Compound; Space group; Case; Method; Result
wurtzite ZnO; -; Li_Zn-Ga_Zn pair, charge 0; r²SCAN; "QTAIM charge of a single Zn atom 3.9 Å away from the defect centre 1.27 e; average Bader charge of 2 Zn atoms 4.2 Å from the defect center 1.27 e; QTAIM charge of a single Zn atom 4.3 Å away from the defect centre 1.27 e; average Bader charge of 2 Zn atoms 4.5 Å from the defect center 1.27 e; QTAIM charge of a single Zn atom 4.7 Å away from the defect centre 1.27 e"
InGaZnO4; P2/m; interstitial O next to interstitial O, Ga and Zn ordered in rows, charge -2, on the O site with 2 Ga at 1.89 to 1.90 Å and 2 Zn at 1.99 to 2.34 Å, atom: Zn with 6 O at 1.98 to 2.48 Å, 2.1 Å from the defect; r²SCAN; "ground-state partial charge on zinc from Bader analysis 1.37 e; Δq_Bader(Zn) relative to the pristine bulk 0.04 e"